rhombohedral Ti3NbN4 in R-3m / r2SCAN meta-GGA / relative spread of the superconducting gap over the Fermi surface (r2SCAN, with any SOC correction) 60 % / London magnetic penetration depth of the defect-free crystal (r2SCAN plus any SOC correction) 73 nm / coherence length ξ of the defect-free superconductor from r2SCAN, with any correction for spin-orbit interaction 92 nm / λ_ep⟨(ħω)²⟩ in r²SCAN, including any correction for spin–orbit coupling 921 meV² / α²F-weighted log-average phonon energy from r2SCAN, including any correction for SOC 33.7 meV